Q: What does r2SCAN+D3(BJ) give for In3GaSe4 [Pm]?
A: The directionally averaged hole effective mass (harmonic mean) is 0.192 mₑ.

Task: estimate the LDA result for a 2D sheet of ordered W0.5Mo0.5S0.5Se1.5 [Pmn2_1] (2 monolayers).
Answer: calculated min. direct gap 1.215 eV

Q: What does PBEsol give for Sr replacing Ca in CaSnPb2 [P4/mmm] (25% Sr substitution)?
A: The density of states N(E) averaged over approximately EF ± 0.4 eV is 0.408 states/eV per atom.

Q: What does PBEsol give for InAlBN3 [Cm]?
A: The calculated maximum gap around the Fermi energy is 0.752 eV and the calculated electronic gap between occupied and empty levels is 0.752 eV.